Simulation summary

Task: estimate the DFT (r2SCAN) result for the 12 O atoms (those within 4 Å of the defect) at an O vacancy holding one H (charge +1; as H on metal; the missing O was bonded to 1 In, 1 Ga and 1 Zn; nearest metals Ga at 1.8 Å, Zn at 1.9 Å, In at 2.2 Å, Zn at 3.2 Å and Ga at 3.2 Å) in a-InGaZnO<sub>4</sub> obtained at a quenching rate of 270 K ps⁻¹ (remark: not checked against measurements; a learned potential made the glass; without the cell's charged background, about 0.2 eV higher per unit of positive charge).
Answer: mean initial-state O 1s binding-energy shift (relative to the same atoms without the defect) 0.19 eV